DFT results

compound	symmetry	theory	remark	net magnetization [μB/atom]
Ti2MoCu	Fm-3m, no. 225	r2SCAN meta-GGA	-	0.00
ScAl2CON	P63mc	r2SCAN meta-GGA	-	0.00
Sc2Fe3Ir	P63/mmc, no. 194	r2SCAN meta-GGA	-	1.06
Nb2Ir2GeSi	P21/c, no. 14	r2SCAN meta-GGA	-	0.00
orthorhombic Gd2TiO5	-	r2SCAN+U	the magnetic order is undecided	0.00
InGeTe	R-3m, no. 166	r2SCAN+rVV10	-	0.00
Mg2V3O8	P63mc, no. 186	r2SCAN+U	the magnetic order is undecided	0.23
SrIr2Ge2	I4/mmm, no. 139	DFT (PBEsol)	-	0.00
Ca3Pd6Bi5	Pmmn	r2SCAN meta-GGA	-	0.00
cuprous chromite (CuCrO2)	R-3m, no. 166	r2SCAN+U+rVV10	-	0.00
Hf4In5Al	P4/m	r2SCAN+rVV10	-	0.00
KMgSb	P4/nmm, no. 129	DFT (PBEsol)	-	0.00
Ti4AlC3	P63/mmc, no. 194	r2SCAN meta-GGA	-	0.00
Fe5Ge	P-3m1, no. 164	r2SCAN+rVV10	-	2.14
MgSiSb2	I-42d	r2SCAN meta-GGA	-	0.00
Ba24Sr11TiO36	P1, no. 1	r2SCAN meta-GGA	the magnetic order is undecided	0.01